{"formula": "aqueous [Pd(C3H2O4)(H2O)2]", "case": "square planar, singlet, ligand bound by 2 carboxyl O; ligand, in any protonation state: malonate", "xc": "B3LYP-D4/C-PCM with 12 explicit outer waters", "mean Pd–O_carboxyl distance [Å]": 1.986, "mean Pd–O(water) bond distance [Å]": 2.058, "number of hydrogen bonds accepted from the solute by outer-shell water molecules": 4, "number of hydrogen bonds accepted from outer-sphere water molecules": 5}